Calculations on VPt8 [I4/mmm] with DFT-PBE yield an incompressibility of 250 GPa.
Calculations on ScCo2Ga [Fm-3m] with DFT-r2SCAN yield an incompressibility of 166 GPa.
Calculations on thorium monosilicide [Cmcm] with DFT-r2SCAN yield an incompressibility of 100 GPa.
Calculations on KSnAs [P6_3mc] with r2SCAN+rVV10 yield an incompressibility of 31 GPa.
With r2SCAN+rVV10, we obtain for TlAuS2 [P2_1/c] an incompressibility of 31 GPa.
With DFT-r2SCAN, we obtain for Li2Ni5Si3 [R-3m] an incompressibility of 164 GPa.
Calculations on SmPt2In [P6_3/mmc] with DFT-PBE yield an incompressibility of 117 GPa.
With DFT-PBE, we obtain for NaIO2F2 [Cmcm] an incompressibility of 25 GPa.
With DFT-r2SCAN, we obtain for Ti3CN [Imm2] an incompressibility of 200 GPa.
With DFT-PBE, we obtain for TmPdIn [P-62m] an incompressibility of 90 GPa.
With DFT-r2SCAN, we obtain for CaGe [Cmcm] an incompressibility of 52 GPa.
With DFT-r2SCAN, we obtain for Gd2CuAuGe2 [Cm] an incompressibility of 91 GPa.
With r2SCAN+rVV10, we obtain for Ba2YInSe5 [Cmc2_1] an incompressibility of 40 GPa.
Calculations on TaVW4Al2 [P-4m2] with DFT-r2SCAN yield an incompressibility of 239 GPa.
With r2SCAN+rVV10, we obtain for W4Si8N16Se3 [P-1] an incompressibility of 82 GPa.
With r2SCAN+rVV10, we obtain for RbCd4As3 [R-3m] an incompressibility of 41 GPa.
With r2SCAN+rVV10, we obtain for T2-MgAl2C2 an incompressibility of 145 GPa.
Calculations on ZrBe2 [Fd-3m] with DFT-PBE yield an incompressibility of 110 GPa.
With DFT-r2SCAN, we obtain for ScAl3O6 [R3] an incompressibility of 228 GPa.
Calculations on NiCuZn3Sb3 [P3m1] with DFT-r2SCAN yield an incompressibility of 78 GPa.
Calculations on Ti5B4S3 [P-6m2] with DFT-PBE yield an incompressibility of 187 GPa.
Calculations on boron carbide [Cm] with DFT-PBE yield an incompressibility of 238 GPa. When B4C (R-3m) is measured, the bulk modulus is 253.7 GPa (298 K).
With DFT-r2SCAN, we obtain for KScO2 [R-3m] an incompressibility of 109 GPa.
Calculations on La2Cd3Cl12 [P-3] (NM calculation) with r2SCAN+rVV10 yield an incompressibility of 35 GPa.
With r2SCAN+U, we obtain for Ba2LuWO6 [I4/mmm] an incompressibility of 156 GPa.
Calculations on Ni6Ge2As [P-62m] (NM calculation) with DFT-r2SCAN yield an incompressibility of 175 GPa.
With r2SCAN+rVV10, we obtain for barium disulfide [C2/c] an incompressibility of 40 GPa.
With DFT-r2SCAN, we obtain for Li2MoSiO5 [P4/nmm] (no spin) an incompressibility of 109 GPa.
Calculations on MgMnGe [P4/nmm] with DFT-r2SCAN yield an incompressibility of 68 GPa.
With r2SCAN+rVV10, we obtain for ThTiF8 [P4/nbm] an incompressibility of 59 GPa.
Calculations on KMgAlF6 [F-43m] with DFT-r2SCAN yield an incompressibility of 92 GPa.
With DFT-r2SCAN, we obtain for BaAgPb [P6_3/mmc] an incompressibility of 34 GPa.